We ran optB88-vdW on 4Hb-tantalum disulfide (P6_3/mmc, #194) and found that its density of states within about 0.4 eV of the Fermi energy is 0.551 states/eV per atom.
We ran GGA-PBEsol on GeLi2SSe3Th (Pm, #6) and found that its ΔEf is -1.20 eV per atom.
We ran DD-r2SCANH on ordered ZnSi0.5Ge0.5Se3 (R3, #146) (uniaxially strained by +1.5% along [0001], zero transverse strain) and found that its calculated minimum vertical band gap is 1.206 eV.
When D022 niobium trialuminide ((110)-plane biaxial strain: -2.4%, cell clamped out of plane) is calculated with optB88-vdW (remark: without LO-TO splitting), the ω_max(Γ) is 375 1/cm.
We ran rev-vdW-DF2 on SnTa (I4/mmm, #139) (with the lattice vectors of VSn) and found that its density of states within about 0.2 eV of the Fermi energy is 0.809 states/eV per atom and its ⟨vF⟩ is 4.037 10⁵ m/s.
We ran r²SCAN on Ba3SrGe2Se8 (Pm) and found that its ρ is 4.888 g/cm3, its average nearest-neighbor distance is 2.609 Å, its lattice parameter a is 7.132 Å, its unit-cell parameter b is 7.120 Å, its c is 9.001 Å and its conventional unit-cell parameter β is 108.4 °.
When ordered Ge0.5Sn0.5 (Pmma, #51) (with the lattice vectors of SiSn) is calculated with r²SCAN, the density of states within about 0.2 eV of the Fermi energy is 0.044 states/eV per atom.
When ordered Si0.5Sn0.5 (Pmma, #51) (under biaxial strain of +2.4% in the (001) plane) is calculated with GGA-PBEsol, the E_strain is 7.751 meV/atom and the average in-plane stress (σxx + σyy)/2 (tensile > 0) is 2.018 GPa.